{"compound": "an N vacancy with added Cl near the interface of Si3N4 on Si(001)", "system": "0.1 Å into the Si from interface 1", "method": "HSE", "remark": "one site in one model; this method missed its lab check", "isotropic Si-29 hyperfine coupling of the atom with the most spin (charge state -1) [MHz]": -298.2}